Relaxed structures from a DFT study of a Ga vacancy near the interface of SiO2 on the polar faces of Al0.25Ga0.75N

They can include metastable forms and reference structures, such as a clean host or a free molecule. Learned potentials proposed many of the starting structures, and made any amorphous part.

A periodic cell (Al40Ga117H12N150O146Si66, charge +2, net moment 1 μB), relaxed in HSE06:
531
Lattice="11.0371 11.4701 0 -11.9201 11.4701 0 0.8757 -0.6175 24.9292" pbc="T T T"
N 1.872 20.282 0.401
N -2.96 7.14 0.493
N 2.322 8.824 0.458
N -6.787 10.993 0.497
N -3.419 18.631 0.49
N -6.036 7.907 0.649
N 4.646 11.053 0.605
N -2.044 4.131 0.731
N 3.311 5.698 0.734
N 0.186 6.412 0.728
N 5.437 7.919 0.704
Ga -8.128 12.292 0.7
N -2.511 15.606 0.683
N 2.871 17.162 0.712
N -0.27 17.89 0.695
N -3.67 10.298 0.843
N -5.677 16.339 0.759
N 5.825 16.335 0.752
N -1.16 21.003 0.829
N -0.7 9.537 0.855
N 7.802 10.311 0.879
N -9.994 11.812 0.853
N 1.462 11.873 0.876
N -1.532 12.587 0.933
N -4.687 13.354 0.87
N 6.842 13.355 0.905
N 0.612 14.846 0.852
N 1.061 3.312 0.968
N -7.775 14.14 0.977
N 3.725 14.145 0.96
N -0.995 1.121 1.053
Ga -7.384 9.249 1.141
Ga -1.165 7.687 1.238
Ga 4.112 9.294 1.226
Ga -3.874 16.866 1.245
Ga -1.612 19.16 1.234
Ga -3.43 5.381 1.267
Ga 1.934 7.035 1.27
Ga -4.24 8.479 1.28
Ga 7.237 8.499 1.319
Al 1.073 10.056 1.283
Ga -5.098 11.526 1.294
Ga 3.324 12.304 1.324
Ga -0.751 16.148 1.334
Ga 1.487 18.47 1.262
Al 0.621 21.451 1.335
Ga 2.795 3.979 1.435
Ga -0.3 4.671 1.365
Al 5.035 6.17 1.384
Al -1.964 10.838 1.427
Ga 6.37 11.541 1.373
Ga -2.886 13.846 1.402
Ga 2.37 15.419 1.424
Al 4.594 17.61 1.355
Ga -2.41 2.368 1.463
Al 9.52 10.824 1.457
Al 0.17 13.111 1.458
Ga -5.985 14.623 1.508
Ga 5.5 14.614 1.508
Al 0.727 1.55 1.619
N 0.63 21.237 3.133
N -1.201 7.718 3.217
N -4.316 8.473 3.24
N -7.362 9.183 3.166
N 4.115 9.227 3.229
N 1.106 9.989 3.204
N -3.887 16.898 3.234
N 1.563 18.412 3.244
N -1.667 19.143 3.203
N -0.298 4.688 3.31
N -3.425 5.436 3.254
N 5.011 6.22 3.288
N 1.967 7.039 3.26
N 7.166 8.474 3.265
N -2.03 10.793 3.302
N 9.461 10.772 3.328
N -5.179 11.561 3.263
N 6.351 11.55 3.32
N 3.298 12.314 3.294
N 0.188 13.107 3.321
N -2.962 13.861 3.346
N -0.746 16.138 3.278
N 4.583 17.654 3.26
N -2.432 2.378 3.4
N 2.79 4.065 3.37
N -6.034 14.659 3.42
N 5.501 14.654 3.42
N 2.387 15.434 3.358
N 0.846 1.552 3.575
Al -6.033 7.919 3.846
Ga -0.268 17.94 3.85
Al 1.911 20.192 3.835
Ga -1.093 20.936 3.817
Al 3.26 5.833 3.924
Ga 0.166 6.501 3.89
Ga -2.954 7.211 3.898
Al 5.434 8.002 3.875
Al 2.389 8.784 3.891
Ga -0.683 9.501 3.863
Ga -3.779 10.247 3.899
Ga 7.673 10.26 3.925
Ga 4.587 11.02 3.931
Ga 1.518 11.801 3.881
Ga -1.587 12.594 3.925
Ga 0.602 14.898 3.941
Ga -2.519 15.673 3.919
Al 5.897 16.422 3.922
Al -5.579 16.475 3.927
Al 2.835 17.181 3.901
Ga -3.402 18.679 3.893
Ga 1.037 3.512 4.014
Ga -2.077 4.203 3.955
Ga -6.698 10.738 3.986
Ga 9.91 12.519 4.001
Ga -4.707 13.335 3.981
Ga 6.799 13.326 3.985
Ga 3.703 14.108 3.95
Ga -7.784 14.451 4.083
N -9.919 12.47 4.218
N -10.043 12.055 5.558
N 3.232 5.783 5.82
N -2.959 7.263 5.846
N -6.07 8.043 5.751
N 5.416 8.036 5.784
N 2.404 8.758 5.815
N -0.708 9.529 5.808
N -3.873 10.325 5.849
N -6.911 11.029 5.841
N 1.499 11.82 5.824
N -5.595 16.453 5.815
N 5.885 16.452 5.814
N 2.798 17.232 5.802
N -0.254 17.929 5.829
N -3.397 18.723 5.845
N 1.965 20.231 5.773
N -1.159 20.998 5.779
N 0.984 3.513 5.915
N -2.04 4.233 5.893
N 0.182 6.483 5.858
N 7.622 10.314 5.879
N 4.601 11.016 5.892
N -1.603 12.591 5.856
N 9.853 12.596 5.908
N -4.736 13.319 5.9
N 6.747 13.317 5.914
N 3.676 14.125 5.887
N -7.804 14.173 5.918
N 0.556 14.92 5.87
N -2.48 15.69 5.863
Ga 0.597 21.523 6.309
Al 1.922 7.016 6.438
Al -7.356 9.239 6.449
Ga -2.048 10.795 6.446
Ga -8.245 12.359 6.422
Al -0.732 16.175 6.441
Al 1.483 18.456 6.397
Ga -1.61 19.222 6.441
Ga 0.54 1.718 6.501
Ga 2.753 4.026 6.517
Al -0.319 4.752 6.485
Ga -3.408 5.481 6.527
Ga 5.018 6.27 6.518
Ga -1.182 7.77 6.471
Ga -4.309 8.516 6.493
Ga 7.177 8.515 6.502
Al 4.144 9.268 6.462
Ga 1.054 10.05 6.464
Ga 9.422 10.776 6.458
Al -5.145 11.578 6.493
Al 6.323 11.563 6.495
Ga 3.259 12.319 6.486
Ga 0.179 13.102 6.471
Ga -2.925 13.879 6.456
Ga 8.515 13.889 6.479
Ga -5.985 14.685 6.524
Ga 5.451 14.665 6.494
Ga 2.341 15.433 6.452
Ga -3.828 16.949 6.519
Ga 4.567 17.719 6.497
N 1.928 6.98 8.332
N -7.3 9.254 8.338
N -10.403 10.158 8.297
N -0.738 16.151 8.322
N 1.487 18.456 8.296
N 0.649 1.606 8.407
N 2.807 3.948 8.418
N -0.301 4.696 8.357
N -1.207 7.791 8.412
N -4.351 8.499 8.449
N 4.177 9.244 8.372
N 1.062 10.109 8.425
N -2.049 10.781 8.376
N 9.436 10.783 8.383
N -5.172 11.593 8.368
N 6.319 11.591 8.386
N -8.264 12.377 8.36
N 3.23 12.369 8.435
N 0.205 13.06 8.411
N -2.948 13.866 8.368
N 8.531 13.876 8.388
N -6.054 14.714 8.449
N 5.422 14.714 8.443
N 2.367 15.406 8.384
N -1.637 19.263 8.385
N -3.449 5.463 8.472
N -6.419 6.265 8.482
N 5.061 6.261 8.501
N 7.134 8.493 8.462
N -3.885 16.928 8.464
Ga 2.38 8.781 8.931
Al -7.807 14.166 8.937
Al 3.672 14.162 8.943
Ga -0.324 17.948 8.918
Ga 1.923 20.266 8.861
Ga -2.072 4.186 9.032
Ga 0.116 6.492 8.96
Ga -3.823 10.294 9.002
Ga 7.656 10.294 9.007
Ga -6.93 11.06 9.011
Ga 4.559 11.057 9.034
Al -9.967 11.864 9.027
Ga -1.611 12.584 8.971
Ga 9.855 12.585 8.976
Ga -4.708 13.392 9.031
Ga 6.76 13.394 9.033
Ga 0.589 14.875 9.031
Ga -2.501 15.65 9.013
Ga 2.831 17.174 9.017
Ga -1.13 21.034 9.037
Ga 1.022 3.421 9.059
Ga 3.277 5.72 9.058
Ga -2.97 7.257 9.109
Al -6.061 8.022 9.143
Ga -0.705 9.558 9.086
Al 1.515 11.856 9.053
Al -5.596 16.444 9.148
Al 5.874 16.437 9.139
Ga -3.399 18.729 9.099
Al 5.424 8.026 9.161
N -7.835 14.204 10.764
N 3.642 14.214 10.775
N -0.284 17.974 10.838
N 1.909 20.192 10.793
N -2.048 4.121 10.934
N 0.153 6.508 10.877
N 2.357 8.705 10.863
N -3.789 10.307 10.911
N 7.698 10.305 10.917
N -1.626 12.6 10.867
N 9.861 12.601 10.868
N -2.487 15.589 10.918
N 0.989 3.325 10.988
N 3.199 5.743 11.028
N -2.951 7.259 11.044
N -6.956 11.043 10.987
N 4.531 11.039 11.017
N -9.923 11.876 10.969
N 1.552 11.876 11
N -4.67 13.397 10.969
N 6.812 13.4 10.977
N 0.547 14.794 10.973
N 2.757 17.219 10.995
N -3.38 18.727 11.035
N -1.079 21.071 11.035
N -6.144 8.096 11.125
N 5.344 8.092 11.147
N -0.656 9.599 11.079
N -5.608 16.415 11.099
N 5.869 16.418 11.095
Al 1.433 18.453 11.14
Al 1.871 6.974 11.207
Al 0.548 1.55 11.549
Ga -0.288 4.69 11.534
Ga 9.439 10.843 11.535
Ga -5.131 11.593 11.512
Ga 6.353 11.596 11.521
Ga -8.115 12.489 11.509
Ga 3.364 12.49 11.51
Al -2.897 13.855 11.546
Ga -0.722 16.161 11.512
Al -7.547 9.347 11.624
Ga -10.3 10.069 11.558
Ga 1.175 10.072 11.578
Ga -2.051 10.85 11.552
Al 0.102 13.023 11.551
Al 8.582 13.852 11.552
Ga -6.103 14.565 11.575
Ga 5.374 14.567 11.579
Ga 2.302 15.384 11.64
Ga 2.748 3.906 11.651
Ga -3.323 5.423 11.669
Ga -1.156 7.759 11.748
Ga -4.269 8.557 11.678
Ga 7.223 8.555 11.682
Al 3.942 9.353 11.667
Ga -3.756 16.892 11.659
Ga -1.579 19.227 11.715
Ga 4.974 6.234 11.814
Ga 4.524 17.701 11.794
O -6.87 13.461 13.02
O 4.62 13.46 13.025
O -8.809 9.715 13.079
O 2.695 9.747 13.117
O 0.248 0.933 13.154
H 2.817 3.781 13.17
O -0.223 12.413 13.156
O -2.611 13.614 13.233
O 8.897 13.609 13.234
H 2.358 15.291 13.163
O -0.547 16.648 13.24
H -1.363 19.363 13.232
O -0.09 5.154 13.265
H -0.957 7.869 13.267
O -5.006 11.403 13.278
O 6.505 11.412 13.286
O -2.776 5.263 13.376
O -3.966 8.93 13.442
O 7.532 8.928 13.445
O -3.23 16.727 13.369
O 4.97 6.045 13.633
O 4.532 17.525 13.617
O 9.093 11.044 13.7
O -2.417 11.054 13.712
Si 9.873 12.55 13.94
Si -1.632 12.561 13.944
Si -4 10.419 14.031
Si 7.507 10.419 14.03
Si -1.393 5.236 14.195
Si -1.842 16.72 14.181
O 3.257 7.687 14.628
Si -6.73 13.749 14.636
Si 4.755 13.738 14.641
O 2.837 19.169 14.634
Si -8.49 9.273 14.671
Si 3.016 9.273 14.693
O -5.553 14.886 14.759
O 5.935 14.872 14.775
O 4.415 10.014 14.929
O -7.124 10.073 14.906
Si 4.129 6.356 14.973
Si 3.697 17.826 14.963
O -8.202 14.184 15.14
O 3.283 14.185 15.137
O -1.317 3.991 15.215
O -1.384 6.542 15.183
O -1.749 15.48 15.205
O 2.558 16.696 15.236
O -1.844 18.031 15.165
O 2.996 5.221 15.258
O -0.833 1.45 15.473
O -6.317 12.496 15.549
O 5.151 12.472 15.546
O -1.294 12.935 15.473
O -4.583 10.48 15.55
O 6.94 10.492 15.552
O 1.153 3.233 15.693
O 0.714 14.705 15.678
Si 2.684 3.742 15.835
O -9.622 9.533 15.795
O 1.903 9.55 15.83
Si -6.127 10.927 15.847
Si 2.245 15.217 15.819
O -3.725 5.572 15.894
Si 5.389 10.911 15.855
O -4.18 17.057 15.882
Si -0.411 2.943 16.008
Si -0.851 14.426 15.998
Si -4.809 15.544 16.054
Si 6.677 15.531 16.069
O -6.433 6.569 16.329
O 5.034 6.581 16.338
Si -2.534 6.651 16.294
Si -2.987 18.132 16.284
O -2.837 8.249 16.528
O 8.622 8.254 16.532
O -0.542 9.626 16.647
O -3.789 14.485 16.72
O 7.691 14.467 16.739
O -1.013 21.105 16.657
O -6.003 15.737 17.134
O 5.482 15.73 17.147
Si 0.982 9.377 17.17
Si 0.517 20.843 17.152
Si -1.99 9.371 17.348
O -6.611 10.588 17.343
O 2.972 3.763 17.404
Si 9.461 9.375 17.363
O 4.925 10.569 17.355
O 2.528 15.253 17.386
O -0.862 3.038 17.57
O -2.846 10.726 17.616
O 8.607 10.727 17.647
O -1.305 14.524 17.561
Si 5.583 5.759 17.66
O -2.019 6.161 17.748
Si 5.144 17.225 17.662
O -2.467 17.631 17.734
O 1.101 7.918 17.914
O 0.638 19.39 17.907
Si -2.415 2.951 18.074
Si -2.86 14.43 18.057
O -10.041 10.516 18.22
O 1.433 10.518 18.25
O -4.565 6.265 18.493
O 6.912 6.267 18.489
O 4.386 5.621 18.727
Si 2.689 16.066 18.748
O 3.941 17.097 18.724
Si 3.135 4.591 18.758
O -3.056 13.048 18.847
Si -3.058 5.759 18.923
O -1.587 8.902 18.85
Si -6.535 10.997 18.902
Si 4.946 11 18.91
Si -3.433 11.493 18.937
O 8.434 13.047 18.878
Si -3.499 17.234 18.916
O -2.053 20.363 18.859
O 1.83 5.517 18.994
Si 8.035 11.498 18.975
O 1.386 16.996 18.985
O -2.904 4.149 19.066
O 4.056 12.343 19.115
O -3.349 15.621 19.058
O -5.003 11.355 19.156
O 6.467 11.382 19.206
O -7.398 12.351 19.166
Si 1.394 7.048 19.275
Si 0.936 18.52 19.27
Si -10.23 11.08 19.738
O 3.419 3.416 19.826
O -7.014 9.706 19.782
O 4.458 9.713 19.79
Si 1.256 11.076 19.774
O 2.956 14.883 19.804
O 2.097 1.164 19.933
O 2.621 7.785 20.023
O 1.678 12.621 19.987
O 2.153 19.274 20.019
Si -8.346 13.306 20.082
Si 3.158 13.308 20.076
Si -1.516 9.829 20.183
Si 9.958 9.825 20.188
O -0.271 10.845 20.211
O 11.208 10.836 20.182
O -2.573 6.473 20.287
O 0.104 6.894 20.266
O -2.802 10.786 20.255
O 8.679 10.785 20.283
O -3.019 17.949 20.279
O -0.35 18.35 20.263
Si -8.205 9.095 20.7
Si 3.283 9.083 20.714
O 2.156 10.235 20.818
O -9.306 10.274 20.792
Si -1.291 7.112 21.041
Si -1.74 18.583 21.044
O -1.459 8.702 21.323
O -1.877 20.174 21.33
O 3.927 13.352 21.496
O -7.661 13.313 21.559
O -6.1 11.223 22.048
O 5.372 11.205 22.103
O 3.655 8.636 22.243
O -7.83 8.671 22.237
O -1.351 6.436 22.551
Si -6.671 12.607 22.58
Si 4.83 12.623 22.592
O -1.826 17.918 22.558
O -5.28 8.554 23.056
O 5.365 4.17 23.241
O 6.164 8.63 23.192
O 4.944 15.643 23.235
O 1.14 18.726 23.212
O 0.034 4.245 23.331
O 1.58 7.294 23.281
O -0.441 15.722 23.28
O -2.657 4.1 23.428
O 2.778 4.679 23.37
O -4.047 6.202 23.387
Ga -5.344 10.286 23.365
O -1.707 13.347 23.403
O -5.538 13.381 23.435
O 6.027 13.394 23.378
O -3.138 15.514 23.377
O 2.336 16.127 23.35
O -4.5 17.716 23.417
O 1.559 0.883 23.497
O -1.269 1.892 23.471
Ga 6.045 10.372 23.538
O -3.641 10.859 23.539
O 1.136 12.333 23.518
O 4.256 18.049 23.523
Si 2.255 19.81 23.526
O 4.705 6.594 23.56
O -2.724 8.278 23.601
O 8.756 8.336 23.59
Si 2.723 8.367 23.556
O -9.537 9.807 23.625
O 7.787 10.904 23.609
Ga 1.217 5.552 23.692
Si -2.491 6.684 23.672
O 2.039 9.851 23.696
O -1.079 10.303 23.658
O 10.362 10.366 23.723
O 3.714 12.12 23.741
Ga -4.889 15.192 23.728
Ga 6.607 15.163 23.726
Ga 0.771 16.997 23.668
Si -2.946 18.222 23.682
Si -1.241 3.444 23.846
Si -5.3 7.181 23.796
O -7.786 11.997 23.758
Si -1.701 14.898 23.794
Si 3.784 16.515 23.84
Si 4.226 5.067 23.855
Si 6.172 7.228 23.857
Ga -0.604 12.034 23.876
Ga -0.166 0.6 23.972
Si -2.55 9.804 24.002
Si 8.883 9.854 24.045
Si -9.281 11.33 24.009
Si 2.31 11.405 24.045
H -0.357 20.492 24.744
H 0.128 9.017 24.765
H -3.84 12.735 24.775
H 7.699 12.707 24.809
H 1.52 14.208 24.758
H 1.928 2.605 24.875
H 4.697 13.559 24.877
H -6.751 13.71 24.903
